Computed values

- the reaction CH3CH* → CH3C* + H* on Ru(10-11): rev-vdW-DF2 length of the breaking C-H bond in the transition state 1.51 Å, transition-state imaginary-mode wavenumber with immobile slab atoms, sign dropped 639 cm⁻¹, q_Bader(ads) at the TS -0.39 e, zero-point vibrational energy correction to the forward reaction barrier -0.08 eV
- *CH₂CHCH₂ + *O → *CH₂CHCH + *OH on Ir(111): rev-vdW-DF2 (remark: a lower path, on which other bonds change too, may exist) length of the breaking C-H bond in the transition state 1.43 Å, TS H···O distance (bond formation) 1.19 Å, transition-state imaginary-mode wavenumber with immobile slab atoms, sign dropped 1348 cm⁻¹, q_Bader(ads) at the TS -0.65 e, zero-point vibrational energy correction to the forward reaction barrier -0.16 eV
- bond scission of adsorbed CH₃N(CH₂)NH₂ that gives CH₃N(CH)NH₂* and H* on rhodium (111): rev-vdW-DF2 length of the breaking C-H bond in the transition state 1.55 Å, transition-state imaginary-mode wavenumber with immobile slab atoms, sign dropped 856 cm⁻¹, q_Bader(ads) at the TS -0.03 e, zero-point vibrational energy correction to the forward reaction barrier -0.16 eV
- elementary step cyclo[C(CH₂CH₃)CH₂CH₂CH₂CH₂CH]* → cyclo[C(CH₂CH₃)CH₂CH₂CH₂CHCH]* + H* on the Mo(110) surface: rev-vdW-DF2 length of the breaking C-H bond in the transition state 1.52 Å, transition-state imaginary-mode wavenumber with immobile slab atoms, sign dropped 886 cm⁻¹, q_Bader(ads) at the TS -0.85 e, zero-point vibrational energy correction to the forward reaction barrier -0.14 eV